DFT results

crystal & symmetry & system & method & atomic volume [Å³/atom] \\
\hline
cubic In2Se (diindium selenide) & Pn-3m, No. 224 & - & CHGNet 0.3.0 (machine-learned potential) & 45.9 \\
monoclinic SeTe4Zn5 & Cm, No. 8 & under uniaxial strain of +3% in the [001] direction & LDA & 27.0 \\